First-principles data

Crystal & System & Method & Remark & Result \\
\hline
an O vacancy in amorphous In-Mg oxide (In:Mg = 5:1) & 18 sampled sites that can trap electrons, Fermi level at the conduction band minimum & HSE06 (relaxed in HSE06) & a learned potential made the glass; not checked against measurements & fraction of sites with stable charge state +2 100 % \\
an O vacancy in amorphous In-Hf oxide (In:Hf = 5:1) & 20 sampled sites that can trap electrons, Fermi level at the conduction band minimum & HISS & a learned potential made the glass; not checked against measurements & fraction of sites with stable charge state +2 65 %; fraction of sites with stable charge state 0 35 % \\
V_O defect in amorphous In-Ga-Sn oxide, In/Ga/Sn = 1/1/1 & n = 12 electron-trap sites, E$_{F}$ = E$_{CBM}$ & DD-PBE0 & a learned potential made the glass; not checked against measurements & fraction of sites with stable charge state +2 58 %; fraction of sites with stable charge state 0 42 % \\